DFT results

At the PBEsol level, Zr<sub>2</sub>NbAu [P4/mmm, no. 123] shows an electrical resistivity at 300 K of 32 μΩ cm.

At the r2SCAN level, BaAl2Se2Te2 [Cccm] (-2% uniaxial strain along [100]) shows a total (electronic + ionic) dielectric constant of 10.

At the r2SCAN level, LuLiO<sub>2</sub> [P6<sub>3</sub>/mmc, no. 194] (remark: without LO-TO splitting) shows a highest phonon wavenumber at q = 0 (without LO–TO splitting) of 907 cm-1.

According to evGW0@r²SCAN, AlBP<sub>2</sub> [Pmn2<sub>1</sub>, no. 31] ([001] axis strained uniaxially by +1.6%) has a theoretical minimum direct band gap of 1.599 eV.

At the HSE06 level, cubic TiAl<sub>3</sub> (ε<sub>biax</sub> = +1% in the (001) plane) shows a lowest zone-center optical phonon frequency (negative if imaginary) of 257.4 cm-1.

At the LDA level, AuCu3Hg4 [P4/mmm] shows a density of electronic states g(E) within roughly 0.2 eV on either side of the Fermi level of 0.286 states/eV per atom.

At the r2SCAN level, ordered In<sub>0.8</sub>Ga<sub>0.2</sub>As<sub>0.6</sub>Sb<sub>0.4</sub> [R3m, no. 160] shows an E<sub>form</sub> of -0.3 eV atom⁻¹.

According to SevenNet-l3i5 (machine-learned potential), Gd2AsO2 [I4/mmm] has a bulk modulus K of 65 GPa.

According to PET-MAD-S 1.6 (machine-learned potential), ordered CdS<sub>0.4</sub>Se<sub>0.4</sub>Te<sub>0.2</sub> [R3m, no. 160] has a bulk modulus K of 49 GPa.

At the r2SCAN level, inverse Heusler Mn<sub>2</sub>RuSn (in the unit cell of Mn<sub>2</sub>FeSn) (remark: without LO-TO splitting) shows a highest phonon wavenumber at q = 0 (without LO–TO splitting) of 259 cm-1.

At the HSE06 level, ordered Sn<sub>0.2</sub>Si<sub>0.8</sub>C [Imm2, no. 44] shows an E<sub>form</sub> of 0.0 eV atom⁻¹.

According to LDA, PdB [Cmcm, no. 63] has an atomic volume of 10 Å3/atom.

According to HSE06, MgInBr<sub>2</sub>Cl [P4/mmm, no. 123] ([110] axis strained uniaxially by +1%) has a lowest zone-center optical phonon frequency (negative if imaginary) of -29.22 cm-1.

At the r2SCAN level, ScZrRhCu [F-43m, no. 216] (pressure: 3 GPa) shows a lattice constant a of 6.458 Å, a mass per unit volume of 7.465 g/cm3, an average distance from each atom to its closest neighbor of 2.796 Å, a shortest bond length from Zr to its first coordination sphere of 2.796 Å, a maximum first-shell bond length around zirconium of 2.796 Å and a relative volume variation of -2.086 %.

According to r²SCAN+SOC, Ta<sub>2</sub>Mo<sub>2</sub>CN [P-3m1, no. 164] has a theoretical energy gap of 0.0 eV.

According to PET-OMat-S (machine-learned potential), In<sub>2</sub>Al<sub>4</sub>AsSb<sub>5</sub> [P3m1, no. 156] has a c<sub>44</sub> of 21.40 GPa, an isotropic Poisson ratio (VRH) of 0.276, an empirically estimated Vickers hardness of 3.579 GPa, a polycrystalline longitudinal elastic wave velocity v<sub>l</sub> of 4.105 km/s, a transverse wave speed c<sub>T</sub> in a polycrystalline solid of 2.282 km/s and a θ<sub>D</sub> from the mean sound velocity of 240.7 K.